DFT results

When a Cl adatom on Cu(111) is calculated with r2SCAN+rVV10, the nearest-neighbour distance to Cu at the saddle point for the most facile hop is 2.30 angstrom, the perpendicular height at the transition state for the most favourable hop, referenced to the clean surface's highest atom is 1.95 angstrom, the atoms-in-molecules (AIM) charge at the saddle point of the minimum-barrier hop is -0.55 e and the unsigned Hirshfeld spin moment of the adatom in the transition state for the easiest hop is 0.00 μ_B.